First-principles data

crystal	space group	system	method	harmonic average of the effective mass of holes over crystal directions [mₑ]
PZT 50/50 (Pb2ZrTiO6)	R3m, rhombohedral	+1% isotropic strain within the (0001) plane	mBJ	0.768
Zn2HfSiO6	R3	-	GGA-PBEsol	1.262